Calculated properties

intermetallic AuCuZn2(100) slab (Pmmn), 6.6 Å film
functional: GGA-PBEsol
specific surface energy: 1.07 J/m²